DFT results

## Ni3In4 in C2/m, (110) face, 11.6 Å thick layer
r²SCAN results
surface energy γ: 1.16 J/m^2

## TiAg4 in I4/m, (100) surface, 9.6 Å film
r2SCAN+SOC results
remark: doubtful: it includes the strain energy of another functional's geometry
surface energy γ: 1.64 J/m^2

## Rh5Ni in P4/mmm, (110) face, 3.8 Å thick layer
r²SCAN results
surface energy γ: 2.62 J/m^2

## CaPdPtGe2 in P4/nmm, (100) face, 4.3 Å thick layer
PET-MAD-S 1.6 (machine-learned potential) results
surface energy γ: 0.93 J/m^2

## BaO6Br2 in C2/c, (010) face, 8.1 Å thick layer
optPBE-vdW results
remark: doubtful: it includes the strain energy of another functional's geometry
surface energy γ: 0.41 J/m^2

## ordered Ta2W0.5Mo0.5 in P4/mmm, (110) face, 9.1 Å thick layer
EAM (force field) results
surface energy γ: 2.09 J/m^2

## USi3 in Pm-3m, (311) surface, 12.0 Å film
r²SCAN results
surface energy γ: 1.83 J/m^2

## CdTe in Pbca, (001) surface, 8.0 Å film
DFT-LDA results
remark: doubtful: it includes the strain energy of another functional's geometry
surface energy γ: 0.32 J/m^2

## NbTi2C3 in P-3m1, (10-10) face, 13.3 Å thick layer
GGA-PBEsol results
surface energy γ: 3.96 J/m^2

## Ca3Ag3AsSb2 in P-62m, (10-10) surface, 19.0 Å film
GGA-PBEsol results
surface energy γ: 0.89 J/m^2

## Sc3RhGaAl2Sn2 in Amm2, (010) surface, 12.0 Å film
PET-OMat-S (machine-learned potential) results
surface energy γ: 0.96 J/m^2

## ordered Ga0.2Al0.8P0.8As0.2 in Cm, (010) face, 3.9 Å thick layer
HSE results
surface energy γ: 0.72 J/m^2

## Nb2SC MAX phase, (11-20) face, 6.5 Å thick layer
GGA-PBEsol results
surface energy γ: 2.23 J/m^2

## Ca2Mg4Zn in R-3m, (0001) face, 14.8 Å thick layer
PET-MAD-S 1.6 (machine-learned potential) results
surface energy γ: 0.62 J/m^2

## Ni4Cu in I4/m, (110) face, 11.7 Å thick layer
PET-OMat-S (machine-learned potential) results
surface energy γ: 2.56 J/m^2

## Sc5Au4In in P4/mmm, (101) face, 9.9 Å thick layer
GGA-PBEsol results
surface energy γ: 1.55 J/m^2

## Y3PdAl5 in P-62m, (10-10) face, 12.1 Å thick layer
SOGGA results
remark: doubtful: it includes the strain energy of another functional's geometry
surface energy γ: 1.65 J/m^2

## MgYSc4 in P4/mmm, (101) face, 9.6 Å thick layer
HSE03 results
remark: doubtful: it includes the strain energy of another functional's geometry
surface energy γ: 1.11 J/m^2

## PtSi2 in Pnnm, (001) face, 12.5 Å thick layer
HSE12+SOC results
remark: doubtful: it includes the strain energy of another functional's geometry
surface energy γ: 1.50 J/m^2

## Ti2Cu3Al in P63/mmc, (10-10) face, 8.5 Å thick layer
GGA-PBEsol results
surface energy γ: 2.02 J/m^2

## ordered LaSe0.8S0.2 in I4/mmm, (110) face, 12.0 Å thick layer
r²SCAN results
surface energy γ: 0.58 J/m^2

## Zr2TiGeO8 in Imm2, (100) face, 9.9 Å thick layer
rigid-ion Morse (force field) results
surface energy γ: 1.77 J/m^2

## La2RhSn4 in Amm2, (010) face, 4.6 Å thick layer
GGA-PBEsol results
surface energy γ: 1.02 J/m^2

## Pd8AuZn2 in C2/m, (001) face, 11.8 Å thick layer
mBEEF results
remark: doubtful: it includes the strain energy of another functional's geometry
surface energy γ: 1.46 J/m^2